Simulation summary

[HSE06 on r2SCAN geometries] non-crystalline In–Ga–Zn oxide with [In]:[Ga]:[Zn] = 3:2:1, Ga atom (bonded to 5 O; 3.35 Å from the defect) at an O vacancy holding one H (charge -1; as H on metal; the missing O was bonded to 2 In and 2 Ga; nearest metals Ga at 1.6 Å, Ga at 1.7 Å, In at 2.5 Å, In at 2.9 Å and In at 3.5 Å) (remark: such values missed their lab check; a learned potential made the glass; metals trap two of the electrons, and in HSE06 such forms are almost never as stable as charge +1; includes a lasting rearrangement of the glass): quadrupole interaction constant C_Q of the ⁷¹Ga nucleus = -22.4 MHz
[LC-ωPBE-D3(BJ)/SMD//B3LYP-D4 with no outer waters] aqueous conversion of [Hf(C7H4O3)(OH)2(H2O)3] (distorted capped trigonal prismatic, singlet, ligand bound by 1 carboxyl O and 1 phenolic O) to [Hf(C7H4O3)(OH)2(H2O)2] (octahedral, singlet, ligand bound by 1 carboxyl O and 1 phenolic O), balanced by liquid water; ligand, in any protonation state: salicylate (remark: not checked against measurements): standard Gibbs energy change (ΔG°, 25 °C) = -20.3 kJ/mol